DFT results

rev-vdW-DF2 predicts that NH2(ads) on Ir(211) at a preadsorbed hfac coverage of 1.6 nm⁻² (1.82 nm² cell, hfac: hexafluoroacetylacetonate) (remark: this method missed its lab check on clean surfaces) has a formation energy relative to NH3(g) and H2(g) of -1.38 eV. HSE06 predicts that an O vacancy near the interface of nitrided SiO2 on Si0.75Ge0.25(110) strained to Si (SiO2 (amorphous), 3.4 Å in from interface 1, site with silicon coordination 2, μe at the Si0.75Ge0.25 valence band top, energy referred to O2 molecules) (remark: one site in one model; not checked against measurements) has an E^f (q = +2) of 7.48 eV, an E^f (q = +1) of 7.29 eV and an E^f (q = 0) of 5.54 eV.